DFT results

silicon (Si) (space group No. 227), Pd dopant on the Si lattice site at the positive (interstitial) Frank partial, Burgers vector 1/3⟨111⟩, line along ⟨110⟩, fault plane (111), core structure: 5/7 ring, with every atom fourfold, one defect per 15.4 Å of line by DFT (r2SCAN) -> distance from Pd to its nearest atom (in the bulk, charge 0) 2.34 Å, Löwdin charge of Pd (in the bulk, charge 0) 0.38 e, relaxation volume (in the bulk, charge 0) -2.1 Å³
the reaction Rh(Me-amd)(CO)2* → Rh(Me-amd)(CO)* + CO* on Rh(111) precovered with 10.2 Si per nm², 1.57 nm² cell, Me-amd: N,N'-dimethylacetamidinate by optB88-vdW//rev-vdW-DF2 (remark: the same calculation in rev-vdW-DF2 missed its lab check on clean surfaces' barriers; the barrier may be too high, as the path starts above the reactants' lowest state) -> energy of the transition state relative to the gas-phase reactant -2.52 eV
substitutional C on an O site with added H near the amorphous Al2O3/amorphous InGaZn4O7 interface, 6.6 Å into the amorphous InGaZn4O7 from interface 1 by hybrid DFT (HSE06) (remark: one site in one model) -> net spin moment (charge state +3) 0.00 μB
O vacancy with 2 N in place of 2 O beside it near the interface of amorphous Al2O3 on β-Ga2O3(-201), 1.1 Å into the amorphous Al2O3 from interface 1 by hybrid DFT (HSE06) (remark: one site in one model; involves a charge at which two N have bonded as N2 or its anion; the defect moves or rebonds away from this site) -> net spin moment (charge state +4) 0.00 μB
vitreous HfSiO4, reaction Hf-O + CH3OH → Hf-OCH3 + H-O of one molecule with one Hf-O bond, at one 2 Å bond picked for a low transition state, with the attacked Hf bonded to 6 O, and the leaving O to 1 Si and 1 Hf at an angle of 164° to the bond by r²SCAN+rVV10 (remark: this method missed its lab check on reaction energies; a learned potential made the glass; other bonds change too; the search is unsure in glasses with a metal) -> reaction energy (from the free gas and the empty glass, negative if favourable) -1.11 eV
tungsten carbide (WC) (space group No. 187), WC-type structure, in tension along [10-11], other stresses relaxed by DFT (r2SCAN) -> lowest phonon frequency (over a small supercell's wavevectors without the translations, negative if imaginary, at 10% tensile strain) 3.76 THz
the gas-phase reaction Mg(OAc)2 → Mg(OAc) + OAc by PBE0-D3(BJ) (remark: not checked against measurements) -> reaction entropy at 298 K and 1 bar 182 J/(mol K)
CoSi2 (space group Fm-3m), fluorite-type structure, in shear on (110) along [1-10], other stresses relaxed by DFT (r2SCAN) -> lowest phonon frequency (over a small supercell's wavevectors without the translations, negative if imaginary, at 14% shear strain) 2.13 THz, lowest phonon frequency (over a small supercell's wavevectors without the translations, negative if imaginary, at 17.5% shear strain) 1.24 THz
polar orthorhombic (Pca21) Hf0.5Zr0.5O2 with N on 3.12% of the anion sites and compensating vacancies on 1.56% of the O sites, (111) film at -2% biaxial strain, one quasi-random Hf16Zr16O61N2 cell, lowest unconstrained path found for polarization reversal in 32 formula units by DFT (PBEsol) (remark: not checked against measurements) -> switching barrier 32.3 meV per formula unit
the reaction MoCp2Cl2* + Al* → MoCp2Cl* + AlCl* on Mo(110) precovered with 14.3 Al per nm², 1.75 nm² cell by rev-vdW-DF2 (remark: the barrier may be too high, as the path starts above the reactants' lowest state; a lower path, on which other bonds change too, may exist) -> Mo-Cl distance in the transition state (breaking bond) 2.48 Å, Cl-Al distance in the transition state (forming bond) 3.20 Å, magnitude of the transition state's imaginary frequency (rigid slab) 20 cm-1, net Bader charge on the adsorbate in the transition state -1.65 e, zero-point correction to the forward barrier -0.07 eV
titanium nitride (TiN) (space group No. 225), vacancy-mediated Ga diffusion, on N's site, paired with a vacancy of N by optB86b-vdW on r²SCAN geometries (remark: not checked against measurements) -> solute-vacancy binding energy (positive if they attract) 0.06 eV
gas-phase reaction SiHCl(CH3)2 + H2 → SiH2ClCH3 + CH4 by PBE0-D3(BJ)//ωB97X-D3(BJ) -> reaction enthalpy at 298 K -5.3 kJ/mol